Calculated properties

C₉H₈O₄S (P1̄, no. 2); r²SCAN+rVV10 shifted to the HSE06 gap; threshold energy for direct absorption of 1 per micrometer: 3.34 eV; computed excess of the optical onset over the energy gap: 0.00 eV; threshold energy for direct absorption of 10 per micrometer: 3.72 eV; absorption coefficient at 589 nm from direct transitions: 0.00 per μm; theoretical maximum power conversion efficiency of a 0.5 μm thick solar cell from direct absorption: 2.0 %
C₈H₅MnO₃ (P2₁/c, no. 14); r²SCAN+rVV10 shifted to the HSE06 gap; threshold energy for direct absorption of 1 per micrometer: 5.20 eV; computed excess of the optical onset over the energy gap: 0.01 eV; threshold energy for direct absorption of 10 per micrometer: 5.27 eV; absorption coefficient at 589 nm from direct transitions: 0.00 per μm; theoretical maximum power conversion efficiency of a 0.5 μm thick solar cell from direct absorption: 0.0 %
C₂₆H₄₂N₄ (P1̄, no. 2); r²SCAN+rVV10 shifted to the HSE06 gap; threshold energy for direct absorption of 1 per micrometer: 4.00 eV; computed excess of the optical onset over the energy gap: 0.07 eV; threshold energy for direct absorption of 10 per micrometer: 4.04 eV; absorption coefficient at 589 nm from direct transitions: 0.00 per μm; theoretical maximum power conversion efficiency of a 0.5 μm thick solar cell from direct absorption: 0.0 %
CuBaF₅ (C2/m, no. 12); r²SCAN shifted to the HSE06 gap; threshold energy for direct absorption of 1 per micrometer: 3.32 eV; computed excess of the optical onset over the energy gap: 0.07 eV; threshold energy for direct absorption of 10 per micrometer: 3.96 eV; absorption coefficient at 589 nm from direct transitions: 0.00 per μm; theoretical maximum power conversion efficiency of a 0.5 μm thick solar cell from direct absorption: 1.3 %
RhLiGeO₄ (Imma, no. 74); r²SCAN shifted to the HSE06 gap; threshold energy for direct absorption of 1 per micrometer: 4.08 eV; computed excess of the optical onset over the energy gap: 0.40 eV; threshold energy for direct absorption of 10 per micrometer: 4.29 eV; absorption coefficient at 589 nm from direct transitions: 0.00 per μm; theoretical maximum power conversion efficiency of a 0.5 μm thick solar cell from direct absorption: 0.0 %
Cs2ThCl6 (P-3m1); r²SCAN+rVV10 shifted to the HSE06 gap; threshold energy for direct absorption of 1 per micrometer: 6.53 eV; computed excess of the optical onset over the energy gap: 0.19 eV; threshold energy for direct absorption of 10 per micrometer: 6.58 eV; absorption coefficient at 589 nm from direct transitions: 0.00 per μm; theoretical maximum power conversion efficiency of a 0.5 μm thick solar cell from direct absorption: 0.0 %
TlSrRhF6 (Imma); r²SCAN shifted to the HSE06 gap; threshold energy for direct absorption of 1 per micrometer: 3.84 eV; computed excess of the optical onset over the energy gap: 0.79 eV; threshold energy for direct absorption of 10 per micrometer: 3.91 eV; absorption coefficient at 589 nm from direct transitions: 0.00 per μm; theoretical maximum power conversion efficiency of a 0.5 μm thick solar cell from direct absorption: 0.8 %
cesium cyanate (Ima2, no. 46); r²SCAN shifted to the HSE06 gap; threshold energy for direct absorption of 1 per micrometer: 6.88 eV; computed excess of the optical onset over the energy gap: 0.89 eV; threshold energy for direct absorption of 10 per micrometer: 7.39 eV; absorption coefficient at 589 nm from direct transitions: 0.00 per μm; theoretical maximum power conversion efficiency of a 0.5 μm thick solar cell from direct absorption: 0.0 %
CeLi₃Br₆ (C2, no. 5); r²SCAN+U shifted to the HSE06 gap; threshold energy for direct absorption of 1 per micrometer: 6.11 eV; computed excess of the optical onset over the energy gap: 1.31 eV; threshold energy for direct absorption of 10 per micrometer: 7.14 eV; absorption coefficient at 589 nm from direct transitions: 0.00 per μm; theoretical maximum power conversion efficiency of a 0.5 μm thick solar cell from direct absorption: 0.0 %
Li8ReO6 (R-3); r²SCAN shifted to the HSE06 gap; threshold energy for direct absorption of 1 per micrometer: 3.31 eV; computed excess of the optical onset over the energy gap: 0.14 eV; threshold energy for direct absorption of 10 per micrometer: 3.59 eV; absorption coefficient at 589 nm from direct transitions: 0.00 per μm; theoretical maximum power conversion efficiency of a 0.5 μm thick solar cell from direct absorption: 2.1 %
LiNbO3-type ZnTiO3 (R3c); r²SCAN shifted to the HSE06 gap; threshold energy for direct absorption of 1 per micrometer: 4.66 eV; computed excess of the optical onset over the energy gap: 0.09 eV; threshold energy for direct absorption of 10 per micrometer: 4.82 eV; absorption coefficient at 589 nm from direct transitions: 0.00 per μm; theoretical maximum power conversion efficiency of a 0.5 μm thick solar cell from direct absorption: 0.0 %
Na₆PoO₅ (I4mm, no. 107); r²SCAN shifted to the HSE06 gap; threshold energy for direct absorption of 1 per micrometer: 3.23 eV; computed excess of the optical onset over the energy gap: 0.15 eV; threshold energy for direct absorption of 10 per micrometer: 3.30 eV; absorption coefficient at 589 nm from direct transitions: 0.00 per μm; theoretical maximum power conversion efficiency of a 0.5 μm thick solar cell from direct absorption: 2.5 %
BiNa₃Cl₆ (R3̄, no. 148); r²SCAN shifted to the HSE06 gap + SOC; threshold energy for direct absorption of 1 per micrometer: 4.03 eV; computed excess of the optical onset over the energy gap: 0.19 eV; threshold energy for direct absorption of 10 per micrometer: 4.03 eV; absorption coefficient at 589 nm from direct transitions: 0.00 per μm; theoretical maximum power conversion efficiency of a 0.5 μm thick solar cell from direct absorption: 0.0 %
boron trifluoride (P2₁/c, no. 14); r²SCAN+rVV10 shifted to the HSE06 gap; threshold energy for direct absorption of 1 per micrometer: 11.86 eV; computed excess of the optical onset over the energy gap: 0.94 eV; threshold energy for direct absorption of 10 per micrometer: 12.34 eV; absorption coefficient at 589 nm from direct transitions: 0.00 per μm; theoretical maximum power conversion efficiency of a 0.5 μm thick solar cell from direct absorption: 0.0 %
La4Al6O15 (C2/c); r²SCAN shifted to the HSE06 gap; threshold energy for direct absorption of 1 per micrometer: 6.37 eV; computed excess of the optical onset over the energy gap: 0.23 eV; threshold energy for direct absorption of 10 per micrometer: 6.68 eV; absorption coefficient at 589 nm from direct transitions: 0.00 per μm; theoretical maximum power conversion efficiency of a 0.5 μm thick solar cell from direct absorption: 0.0 %
LiPF6 (R-3); r²SCAN shifted to the HSE06 gap; threshold energy for direct absorption of 1 per micrometer: 11.43 eV; computed excess of the optical onset over the energy gap: 0.64 eV; threshold energy for direct absorption of 10 per micrometer: 11.71 eV; absorption coefficient at 589 nm from direct transitions: 0.00 per μm; theoretical maximum power conversion efficiency of a 0.5 μm thick solar cell from direct absorption: 0.0 %
RbPbBr3 (Pnma); r²SCAN+rVV10 shifted to the HSE06 gap; threshold energy for direct absorption of 1 per micrometer: 3.79 eV; computed excess of the optical onset over the energy gap: 0.19 eV; threshold energy for direct absorption of 10 per micrometer: 4.55 eV; absorption coefficient at 589 nm from direct transitions: 0.00 per μm; theoretical maximum power conversion efficiency of a 0.5 μm thick solar cell from direct absorption: 0.3 %
C₄H₆N₄O₃S₂ (P1̄, no. 2); r²SCAN+rVV10 shifted to the HSE06 gap; threshold energy for direct absorption of 1 per micrometer: 4.47 eV; computed excess of the optical onset over the energy gap: 0.07 eV; threshold energy for direct absorption of 10 per micrometer: 4.50 eV; absorption coefficient at 589 nm from direct transitions: 0.00 per μm; theoretical maximum power conversion efficiency of a 0.5 μm thick solar cell from direct absorption: 0.0 %
PuZnNaO₅ (C2/c, no. 15); r²SCAN shifted to the HSE06 gap; threshold energy for direct absorption of 1 per micrometer: 3.04 eV; computed excess of the optical onset over the energy gap: 0.25 eV; threshold energy for direct absorption of 10 per micrometer: 3.18 eV; absorption coefficient at 589 nm from direct transitions: 0.00 per μm; theoretical maximum power conversion efficiency of a 0.5 μm thick solar cell from direct absorption: 4.2 %
C₈H₅KO₄ (Pca2₁, no. 29); r²SCAN+rVV10 shifted to the HSE06 gap; threshold energy for direct absorption of 1 per micrometer: 4.70 eV; computed excess of the optical onset over the energy gap: 0.02 eV; threshold energy for direct absorption of 10 per micrometer: 4.77 eV; absorption coefficient at 589 nm from direct transitions: 0.00 per μm; theoretical maximum power conversion efficiency of a 0.5 μm thick solar cell from direct absorption: 0.0 %
AgNa₂PS₄ (Pmn2₁, no. 31); r²SCAN shifted to the HSE06 gap; threshold energy for direct absorption of 1 per micrometer: 3.47 eV; computed excess of the optical onset over the energy gap: 0.44 eV; threshold energy for direct absorption of 10 per micrometer: 3.96 eV; absorption coefficient at 589 nm from direct transitions: 0.00 per μm; theoretical maximum power conversion efficiency of a 0.5 μm thick solar cell from direct absorption: 1.4 %
iron borate (P6₃/mmc, no. 194); r²SCAN+U shifted to the HSE06 gap; threshold energy for direct absorption of 1 per micrometer: 3.13 eV; computed excess of the optical onset over the energy gap: 0.18 eV; threshold energy for direct absorption of 10 per micrometer: 3.30 eV; absorption coefficient at 589 nm from direct transitions: 0.00 per μm; theoretical maximum power conversion efficiency of a 0.5 μm thick solar cell from direct absorption: 3.3 %
NaLi₂MnCO₇P (P1̄, no. 2); r²SCAN+U shifted to the HSE06 gap; threshold energy for direct absorption of 1 per micrometer: 6.13 eV; computed excess of the optical onset over the energy gap: 0.79 eV; threshold energy for direct absorption of 10 per micrometer: 7.24 eV; absorption coefficient at 589 nm from direct transitions: 0.00 per μm; theoretical maximum power conversion efficiency of a 0.5 μm thick solar cell from direct absorption: 0.0 %
Al₂Si₂O₉H₄ (Cc, no. 9); r²SCAN+rVV10 shifted to the HSE06 gap; threshold energy for direct absorption of 1 per micrometer: 7.32 eV; computed excess of the optical onset over the energy gap: 0.19 eV; threshold energy for direct absorption of 10 per micrometer: 9.17 eV; absorption coefficient at 589 nm from direct transitions: 0.00 per μm; theoretical maximum power conversion efficiency of a 0.5 μm thick solar cell from direct absorption: 0.0 %